the gas-phase dissociation SiCpH2⁻ → SiCpH⁻ (rearranged) + H was studied in ωB97M-V//ωB97X-D3(BJ) (remark: not checked against measurements), where its D(0 K) equals 3.31 eV.

The reaction H2(g) + CH3* → H* + CH4(g) (exchange with a surface group; the molecule's H atom bonds to the surface group's C atom, and the rest of the molecule stays on the surface) at a surface In atom on otherwise clean InAs(110) (a neighbouring As bears H, 1.57 nm² cell) was studied in rev-vdW-DF2//r²SCAN+rVV10 (remark: not checked against measurements), where its binding energy before reaction (negative if bound) equals -0.06 eV, its energy of the separated products relative to the separated reactants equals -0.10 eV, its reaction energy ΔE, separated reactants → adsorbed products (before desorption) equals -0.27 eV and its E_des of the gaseous product equals 0.17 eV.

[Y(C10H12N2O8)(H2O)2]- in aqueous media (dodecahedral, singlet, ligand bound by 2 amine N and 4 carboxyl O; ligand, in any protonation state: ethylenediaminetetraacetate) was studied in B3LYP-D4/C-PCM with no outer waters, where its length of the shortest bond between Y and a carboxyl O of the ligand equals 2.293 Å, its maximum bond length d(Y–O) to the ligand's carboxyl oxygen equals 2.326 Å, its length of the bond between Y and the amine N of the ligand equals 2.595 Å, its shortest Y–OH2 bond length equals 2.454 Å and its longest Y–OH2 bond length equals 2.460 Å.

Within harmonic transition-state theory on rev-vdW-DF2, the SiH3N(CH3)2* → SiH2N(CH3)2* + H* elementary reaction on Si-terminated CoSi2 ((111) facet) with 4.0 cyclopentadienyl groups per nm² preadsorbed (slab cell with a surface area of 1.49 nm²) (remark: this method missed its lab check on clean surfaces' barriers; the layer has a lower arrangement that the search missed; the saddle has no imaginary mode on a rigid slab; the layer rearranges into a higher form than its reference, and a lower one may exist; may be too fast, as any rise to the separated fragments isn't counted) is found to have a log10 of the reactive sticking probability at 300 °C, assuming no blocking by the layer of -11.6.

Within G0W0@ωB97X-D3(BJ)//ωB97X-D3(BJ), gaseous W(tBu)Cl5 (name: (tert-butyl)pentachlorotungsten) (remark: not checked against measurements) is found to have an electron binding energy of occupied level 13, numbered downward from the highest with degenerate levels taken together of 14.3 eV, an electron binding energy of occupied level 14, numbered downward from the highest with degenerate levels taken together of 14.4 eV, an electron binding energy of occupied level 15, numbered downward from the highest with degenerate levels taken together of 15.1 eV, an electron binding energy of occupied level 16, numbered downward from the highest with degenerate levels taken together of 15.5 eV, an electron binding energy of occupied level 17, numbered downward from the highest with degenerate levels taken together of 15.9 eV and an electron binding energy of occupied level 18, numbered downward from the highest with degenerate levels taken together of 16.3 eV.

one excess Ga atom in amorphous Si-rich silicon nitride (SiN) hydrogenated to 13 at.% H (charge state 0, ground-state site in each structural model, averaged over models) was studied in HSE06 on r²SCAN geometries (remark: not checked against measurements; the glass is a bond-switching model), where its E_sol vs. isolated Ga atom equals -0.73 eV.

Within PBE0-D3(BJ) on r²SCAN+rVV10 geometries, the reaction Hf-O + HCl → Hf-Cl + H-O of one molecule with one Hf-O bond in HfAl2O5 glass (attack at the Hf of one HfO7 unit, on a typical 2.07 Å bond whose leaving O is linked to 1 Al and 2 Hf at 109° and 114° to it) (remark: a learned potential made the glass; the molecule falls apart with no barrier; the attacked bond doesn't fully break) is found to have a theoretical Γ–Γ gap of the periodic cell in the product configuration of 6.00 eV.

An O atom (neighbours In at 2.07 Å (which has 5 O), In at 2.10 Å (6 O), In at 2.17 Å (6 O)) in amorphous In-Ga-Zn oxide (In:Ga:Zn = 4:2:3) (defect-free, quenched sample 5, 1 eV broadening, energy scale calibrated to ZnO's measured peak) was studied in r²SCAN with a full core hole (remark: not checked against measurements; a learned potential made the glass), where its absolute height of the 1st of 2 peaks in the oxygen K-edge absorption spectrum equals 0.98 Mb and its O K-edge XANES peak height (absolute cross section, 2nd of 2 peaks) equals 0.85 Mb.

Within rev-vdW-DF2//r²SCAN+rVV10, the removal of one surface atom as GeCl2(g) on H-terminated Ge(111) (one H per top Ge atom) with 4.8 HCl per nm² adsorbed (1.25 nm² slab cell) (remark: not checked against measurements; a rebuilt layer, which a real surface needn't reach; an upper bound) is found to have a minimum removal energy over the sites sampled, any ligands coming from the surface of 2.06 eV.

N-site Si at the (111) ISF in aluminum nitride in F-43m (in the q = -1 charge state) was studied in HSE06 on r²SCAN geometries (VASP) (remark: not checked against measurements; uncertain by about 0.02 eV from the potential step across the fault), where its dopant segregation energy at the site closest to the fault plane, taken from the side of the polar fault with the lower dopant energy, negative values meaning segregation is favored equals 0.543 eV and its dopant segregation energy at the most favorable site near the fault, taken from the side of the polar fault with the lower dopant energy, negative values meaning segregation is favored equals 0.096 eV.

The B(Si)-C(Si) associate in 3C-silicon carbide in F-43m (3C polytype, charge +1, Cs symmetry, local vibrational mode: the 2nd highest of 6, mostly of atoms other than the defect's C and B, in a phonon gap) was studied in r²SCAN (remark: the structure may be metastable in r2SCAN), where its fraction of the mode's kinetic energy on one C atom 1.63 Å from the defect C (larger fraction of 2 such atoms) equals 0.33, its fractional contribution to the mode kinetic energy from the lesser contributor of 2 carbon atoms 1.63 Å from the defect's carbon equals 0.32 and its fractional contribution of the defect's carbon atom to the kinetic energy of the mode equals 0.03.

The band of the umbrella of CH3 bonded to C (4 modes per cell) at the reacting site after the step SiH3(NiPr2) → SiH3* + NiPr2* on bare Ru(0001) (1.0 nm² cell) was studied in r²SCAN+rVV10 (remark: not checked against measurements; the product may have lower forms), where its IR intensity per cell from the dynamic dipole normal to the surface equals 7.0 km/mol.

C on Si's site next to Ti on Si's site in beta-Si3N4 in P63/m (in its lowest form at each charge) was studied in DD-r²SCAN (remark: the supercell may bias an open shell's anisotropy; not checked against measurements), where its linear strain dependence of the formation energy under in-plane biaxial tension on (001), defect charge +1, Fermi level pinned at the valence band edge equals -156 meV/%, its strain derivative of the defect formation energy for uniaxial stress along [100] (tensile strain positive), charge state +1, E_F at the VBM, minimum over defect orientations equals -152 meV/% and its formation energy change per unit tensile strain under [100] uniaxial stress, highest value over orientations, q = +1, E_F at the valence band maximum equals 89 meV/%.

wurtzite-structure GaN with 8.33% of its cation sites occupied by In ((0001) film, +1% biaxial strain, Ga44In4N48 SQS cell, homogeneous polarization switching via the h-BN-like structure) was studied in r²SCAN+rVV10 (remark: this method missed its lab check; real films switch at far lower fields), where its intrinsic coercive field from the maximum slope of the switching path, forward equals 41.6 MV/cm and its intrinsic switching field from the maximum slope of the energy path, backward equals 41.6 MV/cm.

an individual Hf adatom at the Al(111) B-step with triangular microfacets was studied in transition-state theory on RPBE with r²SCAN+rVV10's prefactor (remark: the same calculation in r2SCAN+rVV10 missed its lab check on barriers; the adatom is metastable, as it's lower once it enters or rearranges the surface; the prefactor is assumed, and may be tenfold off), where its step-edge diffusion hop rate per path along the lower side of the step at 25 °C equals 1.5e+09 s⁻¹, its step-edge diffusion hop rate per path along the lower side of the step at 100 °C equals 6.3e+09 s⁻¹, its step-edge diffusion hop rate per path along the lower side of the step at 250 °C equals 3.2e+10 s⁻¹ and its step-edge diffusion hop rate per path along the lower side of the step at 400 °C equals 7.9e+10 s⁻¹.

Within ωB97M-V/SMD//B3LYP-D4, Ge–H bond breaking by F⁻ attack on GeH2(SiH3)-H in water (cluster model for SiGe) (direct mechanism with no adduct intermediate, 3 additional explicit waters, etchant concentration 1 mol/L) (remark: this method missed its lab check) is found to have an electronic energy of the transition state relative to the separated reactants (Ge-F forms, Ge-O forms, Ge-H breaks and H transfer) of 124.6 kJ/mol.

Nb-substituted cubic SrTiO3 (Pm-3m) ([Nb] = 2.1×10²¹ cm⁻³, 12.5% of Ti sites) (neutral dopants arranged periodically, fixed undoped r2SCAN cell, without spin-orbit interaction) was studied in HSE06 on r²SCAN geometries (remark: not checked against measurements; forms that distort the whole host were lower), where its ΔE on doping, lowest split VBM level (minority spin) equals -0.323 eV, its minority-spin spectral weight of the lowest VBM sublevel equals 26 %, its doping-induced shift of the second-lowest level of the split valence band edge (minority spin) equals -0.130 eV and its minority-spin spectral weight of the second-lowest VBM sublevel equals 73 %.

Within r²SCAN ΔSCF, an O atom (of a hydroxyl; neighbours In at 2.16 Å (which has 6 O), In at 2.32 Å (6 O), In at 2.48 Å (6 O); H at 0.983 Å; 0.98 Å from the defect) at interstitial H (charge -1; as a hydroxyl; nearest metals In at 2.5 Å, In at 2.5 Å, Zn at 2.5 Å, In at 2.8 Å and In at 3.0 Å) in amorphous In-Ga-Zn oxide (In:Ga:Zn = 4:1:1) (remark: a learned potential made the glass; metals trap two of the electrons, and in HSE06 such forms are almost never as stable as charge +1; includes a lasting rearrangement of the glass; without the cell's charged background, about 0.2 eV higher per unit of positive charge) is found to have an oxygen 1s core-level binding energy minus its mean value in the film without defects of 1.11 eV.

Within r²SCAN on HSE06 geometries, Ga on Mg's site next to interstitial H in MgO in Fm-3m (charge -1, spin 1/2, about C3v symmetry, nucleus: O with 5 Mg at 2.01 to 2.11 Å and 1 Ga at 2.28 Å, 2.28 Å from the atom with the most spin, mean of 3 alike) (remark: this charge is never the stable one; in a test radical the isotropic part was over 25% off the all-electron value) is found to have an isotropic hyperfine parameter a for ¹⁷O of -136 MHz and a uniaxial hyperfine constant b of the oxygen-17 nucleus (A∥ = a + 2b) of -13.4 MHz.

An O atom (bonded to 1 In, 2 Ga and 1 Zn; 2.96 Å from the defect) at an O vacancy holding one H (charge -1; as H on metal; the missing O was bonded to 3 Ga; nearest metals Ga at 1.7 Å, Ga at 1.7 Å, Ga at 1.7 Å, Ga at 3.5 Å and Ga at 3.7 Å) in In-Ga-Zn oxide (amorphous, 1:4:1 metal atomic ratio) was studied in LAK on r²SCAN geometries (remark: such values missed their lab check; a learned potential made the glass; metals trap two of the electrons, and in HSE06 such forms are almost never as stable as charge +1), where its electric quadrupole coupling constant C_Q of the O-17 nucleus equals 2.19 MHz.

gaseous SiF3(NiPr2) (name: (diisopropylamino)trifluorosilane) was studied in binary-encounter-Bethe (BEB) theory on G0W0 levels//ωB97X-D3(BJ) (remark: not checked against measurements), where its 10 eV total electron ionisation (EI) cross-section equals 0.0812 Å², its 12 eV total electron ionisation (EI) cross-section equals 0.331 Å², its 15 eV total electron ionisation (EI) cross-section equals 1.74 Å², its 20 eV total electron ionisation (EI) cross-section equals 6.44 Å², its 30 eV total electron ionisation (EI) cross-section equals 14.5 Å² and its 50 eV total electron ionisation (EI) cross-section equals 21.8 Å².

Within PBEsol ΔSCF on HSE06 geometries, an O atom (bonded to 1 Ga at 1.86 Å and 3 Zn at 2.00 to 2.11 Å; 3.3 Å from the defect's centre; 4.2 Å into the amorphous InGaZn4O7 from the interface) at an O vacancy (charge +2; 1.0 Å into the amorphous InGaZn4O7 from the interface) in a stack of amorphous Al2O3 on amorphous InGaZn4O7 (remark: atoms' shifts narrowly missed their lab check; one small model of the interface; includes a wider rearrangement of the stack) is found to have an O 1s binding energy shift with respect to the same atom without the defect of 0.04 eV, an initial-state term of ΔE_B(O 1s) relative to the same atom in the defect-free model of 0.10 eV and a final-state term of ΔE_B(O 1s) relative to the same atom in the defect-free model of -0.06 eV.

The Li(Ge) defect in cristobalite-like germanium diselenide in I-42d was studied in DD-RSH-CAM (remark: a charge may not be stable), where its ZPL energy for electron capture by the 0 charge state equals 1.82 eV, its reorganisation energy λ for electron capture by a centre of charge 0 equals 0.64 eV, its average phonon energy for electron capture in charge state 0 equals 23 meV, its lower bound on the Huang–Rhys factor S for electron capture in charge state 0 equals 28.1, its classical electron capture barrier ΔE_b (initial charge 0) equals 0.55 eV and its vertical emission energy for radiative electron capture by the 0 state equals 1.18 eV.

The band of the antisymmetric C-H stretch of CH3 bonded to Si (6 modes per cell) at the reacting site before the step O-SiMe3* + HfCl4 → O-HfCl3* + SiMe3Cl (earlier: SiMe3(NMe2) binds at O-H and loses NMe2 as HNMe2) on alpha-cristobalite SiO2 (101) surface carrying 4.9 × 10¹⁴ single silanols/cm² (1.6 nm² per periodic cell) was studied in GGA-PBEsol (remark: not checked against measurements), where its IR intensity per cell from the dynamic dipole normal to the surface equals 7.8 km/mol.